glassy ZnSnO3, reaction Zn-O + H2O → Zn-OH + H-O of one molecule with one Zn-O bond, mean of representative bonds, n = 3; rev-vdW-DF2 on r2SCAN+rVV10 geometries (remark: the same calculation in r2SCAN+rVV10 missed its lab check on reaction energies; a learned potential made the glass; the search is unsure in glasses with a metal; the search may have missed a lower form; at some sites the energy may include a settling of the glass); product-state energy with the free molecule plus empty glass as the zero of energy (negative = more stable) 1.21 eV
HI* decomposition into H* + I* on aluminum/nickel-terminated NiAl(110) with 7.5 I per nm² already adsorbed, 0.94 nm² of surface per periodic cell; optB88-vdW//rev-vdW-DF2 (remark: not checked against measurements; the layer rearranges into a higher form than its reference, and a lower one may exist); reaction energy for separately adsorbed reactants and products -0.21 eV
MoO2* → MoO* + O* on Si-terminated Mo3Si(110) with 14.8 Si/nm² preadsorbed, 1.35 nm² of surface per periodic cell; optB88-vdW//rev-vdW-DF2 (remark: this method puts whole depositions too far uphill; the surface itself rearranges; a ligand has nearly left the adsorbed molecule; an adsorbed state may be short-lived; the layer has a lower arrangement that the search missed); reaction energy for separately adsorbed reactants and products -1.14 eV
decomposition of chemisorbed OH into hydrogen and oxygen adatoms on Ru(10-15) pre-covered with 8.9 oxygen atoms per nm², 1.35 nm² of surface per periodic cell; rev-vdW-DF2 (remark: not checked against measurements; the layer rearranges into a higher form than its reference, and a lower one may exist; the search may have missed a lower arrangement of the layer); reaction energy for separately adsorbed reactants and products 0.63 eV
Si(CH3)3(OH)* → Si(CH3)3* + OH* on W(110); RPBE//rev-vdW-DF2 (remark: not checked against measurements); reaction energy for separately adsorbed reactants and products -0.07 eV
reaction Si2H6* → 2 SiH3* on Si-terminated NbSi2(10-12) precovered with 6.5 Br per nm², 1.53 nm² of surface per periodic cell; r2SCAN+rVV10//rev-vdW-DF2 (remark: not checked against measurements; the surface itself rearranges; an adsorbed state may be short-lived); reaction energy for separately adsorbed reactants and products -0.18 eV
Al–Cl scission step Al(N(CH3)2)2Cl* → Al(N(CH3)2)2* + Cl* on the Al-terminated D023 ZrAl3(110) slab; RPBE//rev-vdW-DF2 (remark: this method puts whole depositions too far uphill); reaction energy for separately adsorbed reactants and products -0.09 eV
the reaction AlI* → Al* + I* on Al/Cu-terminated θ-CuAl2(101); optB88-vdW//rev-vdW-DF2 (remark: this method puts whole depositions too far uphill); reaction energy for separately adsorbed reactants and products -0.16 eV
AlCl3(ads) → AlCl2(ads) + Cl(ads) on the Mo(110) surface; RPBE//rev-vdW-DF2 (remark: this method puts whole depositions too far uphill); reaction energy for separately adsorbed reactants and products -0.30 eV
the reaction AlH(CH3)2* → Al(CH3)2* + H* on Al/Rh-terminated RhAl(110) precovered with 15.8 Al per nm², 1.01 nm² cell; optB88-vdW//rev-vdW-DF2 (remark: this method puts whole depositions too far uphill; the surface itself rearranges); reaction energy for separately adsorbed reactants and products 0.23 eV
splitting of SiCl2N(CH3)2* into N(CH3)2* and SiCl2* on the scandium/silicon-terminated (010) face of ScSi (c the shortest axis, b the longest); r2SCAN+rVV10//rev-vdW-DF2 (remark: not checked against measurements); reaction energy for separately adsorbed reactants and products -0.09 eV
surface reaction SiCl4* → SiCl3* + Cl* over ZrSi2(021), Si-terminated, axes c < a < b; rev-vdW-DF2 (remark: not checked against measurements); reaction energy for separately adsorbed reactants and products -1.69 eV
CH3OH(ads) → CH3(ads) + OH(ads) on F-covered Rh(111), initial F coverage 11.9 atoms nm⁻², 1.01 nm² of surface per periodic cell; optB88-vdW//rev-vdW-DF2 (remark: not checked against measurements); reaction energy for separately adsorbed reactants and products 1.22 eV
the reaction SiHOC(CH3)(CHC(CH3)(O))* → SiOC(CH3)(CHC(CH3)(O))* + H* on Ir(100); RPBE//rev-vdW-DF2 (remark: not checked against measurements); reaction energy for separately adsorbed reactants and products -0.62 eV
Si(100)-(2×1), with one F on each dimer atom, etch step Br(g) → Br (on its neighbour Si), with the surface's Si-Si parted (the first reaction of Br• near the Si-Si dimer bond of (*Si)2(*SiF)SiF), 1.18 nm² cell; RPBE//r2SCAN+rVV10 (remark: not checked against measurements; the path was followed in a higher electronic state; without the halogen atom's spin-orbit coupling); reaction energy relative to the separated reactants -0.75 eV
the reaction SiH2I2* → SiH2I* + I* on Co/Si-terminated CoSi(100) precovered with 1.3 iPr-amd per nm², 1.56 nm² cell, iPr-amd: N,N'-diisopropylacetamidinate; RPBE//rev-vdW-DF2 (remark: not checked against measurements); reaction energy for separately adsorbed reactants and products -0.95 eV
fluorinated (-111) facet of m-HfO2 carrying 18.3 F per square nanometre, ligand transfer F* + AlCl3 → Cl* + AlFCl2, which hands Cl to a top Hf atom (originally bonded to 5 F and 3 O), simulation cell with a 1.31 nm² cross-section parallel to the surface; RPBE//r2SCAN+rVV10 (remark: not checked against measurements; other bonds change too; the starting site has a lower form; the surface is metastable, as it has a lower form); ΔE (most strongly bound state found → separated products) 0.47 eV
a-C:H network whose H atomic fraction is 36% (represented by C96H54), reaction C=C + HCl → C(Cl)-CH of one molecule with one C=C bond, at one 1.34 Å bond picked for a low transition state, with the attacked C bonded to 3 C, and the double bond's other C to 1 H and 2 C at angles of 119° and 126° to the bond; rev-vdW-DF2 on r2SCAN+rVV10 geometries (remark: the same calculation in r2SCAN+rVV10 missed its lab check on reaction energies; the glass is a bond-switching model); product-state energy with the free molecule plus empty glass as the zero of energy (negative = more stable) -0.51 eV
the reaction Al(dmap)(CH3)* → Al(CH3)* + dmap* on Al-terminated Ni2Al3(10-11), dmap: 1-dimethylamino-2-propoxide; rev-vdW-DF2 (remark: this method puts whole depositions too far uphill); reaction energy for separately adsorbed reactants and products -0.21 eV
reaction Ta(NH2)(Cp)* → Ta(NH2)* + (Cp)* on N-terminated ε-TaN(10-11); RPBE//rev-vdW-DF2 (remark: this method puts whole depositions too far uphill); reaction energy for separately adsorbed reactants and products 1.12 eV
the reaction SiBr2CH3* → SiBrCH3* + Br* on Si/Ti-terminated C54-TiSi2(131) (axes a < b < c); optB88-vdW//rev-vdW-DF2 (remark: not checked against measurements); reaction energy for separately adsorbed reactants and products -0.37 eV
bare InP(110), etch step (*P)2(*PH)InCl → the surface without it + InCl(g) (InCl leaving; once the site has reacted with 1 HCl), 1.47 nm² cell; RPBE//r2SCAN+rVV10 (remark: not checked against measurements); reaction energy including product desorption 1.56 eV
borophosphosilicate glass with three B and two P to 14 Si (modelled as Si28B6P4O75), reaction B-O + CH3OH → B-OCH3 + H-O of one molecule with one B-O bond, at one 1.36 Å bond picked as typical, with the attacked B bonded to 3 O, and the leaving O to 1 B and 1 Si at an angle of 124° to the bond; rev-vdW-DF2 on r2SCAN+rVV10 geometries (remark: the same calculation in r2SCAN+rVV10 missed its lab check on reaction energies; the glass is a bond-switching model); product-state energy with the free molecule plus empty glass as the zero of energy (negative = more stable) 0.10 eV
diamond(001)-2×1, otherwise covered with H, reaction SiH3* → SiH2* + H* (decomposition of an adsorbed fragment; the group's H moves to a surface C atom that is bonded to its site) at the two atoms of one dimer (C-SiH3 and bare C), cell cross-section 1.01 nm² parallel to the surface; ωB97M-V//r2SCAN+rVV10 (remark: not checked against measurements); ΔrE -0.57 eV